Calculated properties

w-AlN:Dy with Dy at 16.7% of cation sites, σ = 0, monodomain, single SQS configuration, Al₄₀Dy₈N₄₈ | HSE06 (remark: not checked against measurements) | second-order elastic constant C11 318 GPa | second-order elastic constant C12 137 GPa | second-order elastic constant C13 118 GPa | second-order elastic constant C33 293 GPa | second-order elastic constant C44 96 GPa
Mg and Si co-doped wurtzite GaN (16.7% and 16.7% of cation sites, respectively), (0001) film, biaxial strain ε = +2%, one Ga₃₂Mg₈Si₈N₄₈ quasirandom cell, no domain walls | r2SCAN+rVV10 (remark: not checked against measurements) | second-order elastic constant C11 308 GPa | second-order elastic constant C12 101 GPa | second-order elastic constant C13 93 GPa | second-order elastic constant C33 319 GPa | second-order elastic constant C44 99 GPa
polar Pca2₁ ZrO₂ with cation-site fractions of 9.38% Y and 9.38% V, cell and ions relaxed to zero stress, single Zr₂₆Y₃V₃O₆₄ SQS cell, single-domain state, 1 along the long axis, 3 along P measured from the fluorite phase | HSE06 (remark: not checked against measurements; the polar phase is strongly distorted) | second-order elastic constant C11 213 GPa | second-order elastic constant C22 335 GPa | second-order elastic constant C33 352 GPa | second-order elastic constant C23 126 GPa | second-order elastic constant C13 63 GPa | second-order elastic constant C12 83 GPa
polar orthorhombic (Pca21) Hf0.5Zr0.5O2 with Sc on 6.25% of the cation sites and compensating vacancies on 1.56% of the O sites, (111) film at +1% biaxial strain, one quasi-random Hf15Zr15Sc2O63 cell, single domain, axis 1 the long one and 3 along the polarization as counted from fluorite | LDA (remark: not checked against measurements) | second-order elastic constant C11 378 GPa | second-order elastic constant C22 390 GPa | second-order elastic constant C33 389 GPa | second-order elastic constant C23 132 GPa | second-order elastic constant C13 119 GPa | second-order elastic constant C12 152 GPa
wurtzite AlN with B on 12.5% of the cation sites and Gd on 12.5% of the cation sites, stress-free, one quasi-random Al36B6Gd6N48 cell, single domain | LDA (remark: not checked against measurements) | second-order elastic constant C11 282 GPa | second-order elastic constant C12 129 GPa | second-order elastic constant C13 124 GPa | second-order elastic constant C33 263 GPa | second-order elastic constant C44 80 GPa
Pca2_1 HfO₂:Y with 6.25% Y on the cation sublattice and 1.56% compensating plus 3.12% uncompensated V_O on the O sublattice, cell and ions relaxed to zero stress, single Hf₃₀Y₂O₆₁ SQS cell, single-domain state, 1 along the long axis, 3 along P measured from the fluorite phase | HSE06 (remark: not checked against measurements; an electronic state is unsure) | second-order elastic constant C11 355 GPa | second-order elastic constant C22 387 GPa | second-order elastic constant C33 376 GPa | second-order elastic constant C23 126 GPa | second-order elastic constant C13 106 GPa | second-order elastic constant C12 141 GPa
Mg and Zr co-doped wurtzite AlN (16.7% and 16.7% of cation sites, respectively), (0001) film, biaxial strain ε = +2%, one Al₃₂Mg₈Zr₈N₄₈ quasirandom cell, no domain walls | r2SCAN (remark: not checked against measurements) | second-order elastic constant C11 285 GPa | second-order elastic constant C12 121 GPa | second-order elastic constant C13 116 GPa | second-order elastic constant C33 186 GPa | second-order elastic constant C44 110 GPa
In-doped polar orthorhombic ZrO₂ (Pca2₁) with In on 12.5% of cation sites and charge-compensating vacancies on 3.12% of O sites, cell and ions relaxed to zero stress, single Zr₂₈In₄O₆₂ SQS cell, single-domain state, 1 along the long axis, 3 along P measured from the fluorite phase | LDA (remark: not checked against measurements) | second-order elastic constant C11 345 GPa | second-order elastic constant C22 368 GPa | second-order elastic constant C33 356 GPa | second-order elastic constant C23 134 GPa | second-order elastic constant C13 116 GPa | second-order elastic constant C12 152 GPa
wurtzite AlN with Ca on 12.5% of the cation sites and compensating vacancies on 4.17% of the N sites, σ = 0, monodomain, single SQS configuration, Al₄₂Ca₆N₄₆ | PBEsol (remark: not checked against measurements) | second-order elastic constant C11 275 GPa | second-order elastic constant C12 116 GPa | second-order elastic constant C13 101 GPa | second-order elastic constant C33 256 GPa | second-order elastic constant C44 89 GPa
polar orthorhombic (Pca21) Hf0.5Zr0.5O2, (101) film at +2% biaxial strain, one quasi-random Hf16Zr16O64 cell, single domain, axis 1 the long one and 3 along the polarization as counted from fluorite | r2SCAN (remark: not checked against measurements) | second-order elastic constant C11 291 GPa | second-order elastic constant C22 392 GPa | second-order elastic constant C33 382 GPa | second-order elastic constant C23 115 GPa | second-order elastic constant C13 76 GPa | second-order elastic constant C12 93 GPa
Er-doped polar orthorhombic Hf₀.₅Zr₀.₅O₂ (Pca2₁) with Er on 6.25% of cation sites and charge-compensating vacancies on 1.56% of O sites, (001) film, 0% biaxial strain, Hf₁₅Zr₁₅Er₂O₆₃ SQS cell, single domain, axis 1 = long axis, axis 3 ∥ P (fluorite reference) | r2SCAN (remark: not checked against measurements) | second-order elastic constant C11 356 GPa | second-order elastic constant C22 386 GPa | second-order elastic constant C33 384 GPa | second-order elastic constant C23 127 GPa | second-order elastic constant C13 109 GPa | second-order elastic constant C12 141 GPa
wurtzite-type Al₀.₇₅Sc₀.₂₅N doped with magnesium on 4.17% of the cation sites and oxygen on 4.17% of the anion sites, σ = 0, monodomain, single SQS configuration, Al₃₄Sc₁₂Mg₂N₄₆O₂ | HSE06 (remark: not checked against measurements) | second-order elastic constant C11 322 GPa | second-order elastic constant C12 145 GPa | second-order elastic constant C13 129 GPa | second-order elastic constant C33 234 GPa | second-order elastic constant C44 105 GPa
Li and Y co-doped wurtzite ZnO (16.7% and 16.7% of cation sites, respectively), σ = 0, monodomain, single SQS configuration, Zn₃₂Li₈Y₈O₄₈ | r2SCAN+rVV10 (remark: not checked against measurements) | second-order elastic constant C11 148 GPa | second-order elastic constant C12 104 GPa | second-order elastic constant C13 89 GPa | second-order elastic constant C33 154 GPa | second-order elastic constant C44 37 GPa
polar orthorhombic (Pca21) HfO2 with Ti on 6.25% of the cation sites, stress-free, one quasi-random Hf30Ti2O64 cell, single domain, axis 1 the long one and 3 along the polarization as counted from fluorite | PBEsol (remark: not checked against measurements) | second-order elastic constant C11 363 GPa | second-order elastic constant C22 390 GPa | second-order elastic constant C33 383 GPa | second-order elastic constant C23 124 GPa | second-order elastic constant C13 103 GPa | second-order elastic constant C12 137 GPa
w-GaN:Gd with Gd at 8.33% of cation sites, (0001) film, biaxial strain ε = -3%, one Ga₄₄Gd₄N₄₈ quasirandom cell, no domain walls | PBEsol (remark: not checked against measurements) | second-order elastic constant C11 337 GPa | second-order elastic constant C12 162 GPa | second-order elastic constant C13 119 GPa | second-order elastic constant C33 372 GPa | second-order elastic constant C44 70 GPa
Zn₀.₆₇Mg₀.₃₃O (wurtzite), Sn content 2.08% of cation sites, compensating cation vacancies 2.08% of cation sites, σ = 0, monodomain, single SQS configuration, Zn₃₀Mg₁₆SnO₄₈ | r2SCAN (remark: not checked against measurements; linear only in small strains) | second-order elastic constant C11 196 GPa | second-order elastic constant C12 115 GPa | second-order elastic constant C13 98 GPa | second-order elastic constant C33 138 GPa | second-order elastic constant C44 43 GPa
w-BeO:Zn with Zn at 4.17% of cation sites, σ = 0, monodomain, single SQS configuration, Be₄₆Zn₂O₄₈ | PBEsol (remark: not checked against measurements) | second-order elastic constant C11 416 GPa | second-order elastic constant C12 126 GPa | second-order elastic constant C13 95 GPa | second-order elastic constant C33 453 GPa | second-order elastic constant C44 129 GPa
Ce-alloyed polar Pca2₁ ZrO₂ with Ce on 12.5% of cation sites, (111) film, -2% biaxial strain, Zr₂₈Ce₄O₆₄ SQS cell, single domain, axis 1 = long axis, axis 3 ∥ P (fluorite reference) | r2SCAN (remark: not checked against measurements) | second-order elastic constant C11 368 GPa | second-order elastic constant C22 390 GPa | second-order elastic constant C33 385 GPa | second-order elastic constant C23 141 GPa | second-order elastic constant C13 130 GPa | second-order elastic constant C12 156 GPa
Sr and Hf co-doped wurtzite GaN (12.5% and 12.5% of cation sites, respectively), σ = 0, monodomain, single SQS configuration, Ga₃₆Sr₆Hf₆N₄₈ | LDA (remark: not checked against measurements) | second-order elastic constant C11 254 GPa | second-order elastic constant C12 125 GPa | second-order elastic constant C13 109 GPa | second-order elastic constant C33 261 GPa | second-order elastic constant C44 65 GPa
Mg and Zr co-doped wurtzite GaN (12.5% and 12.5% of cation sites, respectively), σ = 0, monodomain, single SQS configuration, Ga₃₆Mg₆Zr₆N₄₈ | r2SCAN (remark: not checked against measurements) | second-order elastic constant C11 298 GPa | second-order elastic constant C12 131 GPa | second-order elastic constant C13 108 GPa | second-order elastic constant C33 266 GPa | second-order elastic constant C44 82 GPa
w-ZnO:Cd with Cd at 8.33% of cation sites, σ = 0, monodomain, single SQS configuration, Zn₄₄Cd₄O₄₈ | LDA (remark: not checked against measurements) | second-order elastic constant C11 212 GPa | second-order elastic constant C12 136 GPa | second-order elastic constant C13 122 GPa | second-order elastic constant C33 225 GPa | second-order elastic constant C44 35 GPa
wurtzite ZnO with Be on 25% of the cation sites, (0001) film at +2% biaxial strain, one quasi-random Zn36Be12O48 cell, single domain | r2SCAN+rVV10 (remark: not checked against measurements) | second-order elastic constant C11 230 GPa | second-order elastic constant C12 118 GPa | second-order elastic constant C13 110 GPa | second-order elastic constant C33 218 GPa | second-order elastic constant C44 56 GPa
polar orthorhombic (Pca21) HfO2 with Si on 3.12% of the cation sites, stress-free, one quasi-random Hf31SiO64 cell, single domain, axis 1 the long one and 3 along the polarization as counted from fluorite | r2SCAN (remark: not checked against measurements) | second-order elastic constant C11 327 GPa | second-order elastic constant C22 387 GPa | second-order elastic constant C33 398 GPa | second-order elastic constant C23 127 GPa | second-order elastic constant C13 91 GPa | second-order elastic constant C12 118 GPa
wurtzite Al0.67Sc0.33N with Mg on 4.17% of the cation sites and Ti on 4.17% of the cation sites, stress-free, one quasi-random Al28Sc16Ti2Mg2N48 cell, single domain | r2SCAN (remark: not checked against measurements) | second-order elastic constant C11 299 GPa | second-order elastic constant C12 146 GPa | second-order elastic constant C13 131 GPa | second-order elastic constant C33 193 GPa | second-order elastic constant C44 100 GPa
w-GaN, monodomain (0001) layer at a biaxial strain of +2% | PBEsol (remark: not checked against measurements) | second-order elastic constant C11 310 GPa | second-order elastic constant C12 98 GPa | second-order elastic constant C13 84 GPa | second-order elastic constant C33 343 GPa | second-order elastic constant C44 94 GPa
polar orthorhombic (Pca21) ZrO2 with Y on 6.25% of the cation sites and Ta on 6.25% of the cation sites, (001) film at 0% biaxial strain, one quasi-random Zr28Y2Ta2O64 cell, single domain, axis 1 the long one and 3 along the polarization as counted from fluorite | r2SCAN+rVV10 (remark: not checked against measurements) | second-order elastic constant C11 366 GPa | second-order elastic constant C22 383 GPa | second-order elastic constant C33 368 GPa | second-order elastic constant C23 125 GPa | second-order elastic constant C13 109 GPa | second-order elastic constant C12 143 GPa
Si-alloyed polar Pca2₁ HfO₂ with Si on 6.25% of cation sites, (111) film, -2% biaxial strain, Hf₃₀Si₂O₆₄ SQS cell, single domain, axis 1 = long axis, axis 3 ∥ P (fluorite reference) | PBEsol (remark: not checked against measurements) | second-order elastic constant C11 344 GPa | second-order elastic constant C22 388 GPa | second-order elastic constant C33 385 GPa | second-order elastic constant C23 142 GPa | second-order elastic constant C13 113 GPa | second-order elastic constant C12 146 GPa
Sr and Hf co-doped wurtzite AlN (4.17% and 4.17% of cation sites, respectively), σ = 0, monodomain, single SQS configuration, Al₄₄Sr₂Hf₂N₄₈ | r2SCAN+rVV10 (remark: not checked against measurements) | second-order elastic constant C11 357 GPa | second-order elastic constant C12 139 GPa | second-order elastic constant C13 114 GPa | second-order elastic constant C33 329 GPa | second-order elastic constant C44 107 GPa
w-AlN:Y with Y at 8.33% of cation sites, (0001) film, biaxial strain ε = -2%, one Al₄₄Y₄N₄₈ quasirandom cell, no domain walls | r2SCAN+rVV10 (remark: not checked against measurements) | second-order elastic constant C11 386 GPa | second-order elastic constant C12 166 GPa | second-order elastic constant C13 123 GPa | second-order elastic constant C33 375 GPa | second-order elastic constant C44 98 GPa
Sr and Ge co-doped wurtzite GaN (16.7% and 16.7% of cation sites, respectively), σ = 0, monodomain, single SQS configuration, Ga₃₂Sr₈Ge₈N₄₈ | r2SCAN+rVV10 (remark: not checked against measurements; linear only in small strains) | second-order elastic constant C11 251 GPa | second-order elastic constant C12 112 GPa | second-order elastic constant C13 79 GPa | second-order elastic constant C33 214 GPa | second-order elastic constant C44 66 GPa
polar orthorhombic (Pca21) HfO2 with La on 18.8% of the cation sites and compensating vacancies on 4.69% of the O sites, stress-free, one quasi-random Hf26La6O61 cell, single domain, axis 1 the long one and 3 along the polarization as counted from fluorite | LDA (remark: not checked against measurements; the polar phase is strongly distorted) | second-order elastic constant C11 335 GPa | second-order elastic constant C22 357 GPa | second-order elastic constant C33 348 GPa | second-order elastic constant C23 138 GPa | second-order elastic constant C13 120 GPa | second-order elastic constant C12 136 GPa
Ce-alloyed polar Pca2₁ HfO₂ with Ce on 9.38% of cation sites, cell and ions relaxed to zero stress, single Hf₂₉Ce₃O₆₄ SQS cell, single-domain state, 1 along the long axis, 3 along P measured from the fluorite phase | r2SCAN (remark: not checked against measurements) | second-order elastic constant C11 360 GPa | second-order elastic constant C22 401 GPa | second-order elastic constant C33 395 GPa | second-order elastic constant C23 137 GPa | second-order elastic constant C13 112 GPa | second-order elastic constant C12 143 GPa